Calculated properties

## V3Pt5 (Amm2)
r2SCAN meta-GGA results
formation energy: -0.5 eV atom⁻¹

## Cs1 H4 Rb1 Si2 (#1)
DFT (PBEsol) results
formation energy: -0.1 eV atom⁻¹

## Bi1 S2 Ti1 (#187)
HSE06 hybrid DFT results
cell volume per atom: 22 Å^3/atom

## Ca1 Ir1 Ta1 (#129)
DFT (PBEsol) results
formation energy: -0.4 eV atom⁻¹

## Hg1 Te2 Zn1 (#122), at a pressure of 4.5 GPa
DFT (PBEsol) results
remark: without LO-TO splitting
highest Γ-point phonon frequency: 215 1/cm

## Cd3 Mg1 Te7 Zn3 (#160)
r2SCAN meta-GGA results
m_h* (harmonic average over directions): 0.279 m0

## O6 Se1 Sr2 Zn1 (#225)
MACE-MPA-0+D3(BJ) (machine-learned potential) results
formation energy: -2.1 eV atom⁻¹

## WC-type ruthenium monoboride, (10-10) biaxial strain, ε = +1%
DFT (PBEsol) results
remark: without LO-TO splitting
highest Γ-point phonon frequency: 540 1/cm

## S1 Se1 Zn2 (#141), at a pressure of 2 GPa
r2SCAN meta-GGA results
lattice parameter a: 5.157 Å
lattice constant c: 10.31 Å
mass density: 5.859 g/cm^3
mean NN distance: 2.503 Å
mean distance between the zinc site and the 6 closest atoms: 2.579 Å

## Ge3 S3 Sn1 Te1 (#6)
DFT-LDA results
m_h* (harmonic average over directions): 0.763 m0

## VPb2Cl6 (C2/m)
r²SCAN+rVV10 results
mass density: 4.925 g/cm^3
mean NN distance: 2.613 Å
lattice parameter a: 14.69 Å
cell parameter along the b axis: 3.876 Å
lattice constant c: 8.031 Å
lattice parameter β (conventional cell): 91.47 deg

## Ba1 Cu1 Ge1 Sr1 (#160)
r2SCAN meta-GGA results
resistivity–mean free path product in the basal plane: 22.01 10⁻¹⁶ Ω m²
ρ × λ parallel to the c axis: 97.97 10⁻¹⁶ Ω m²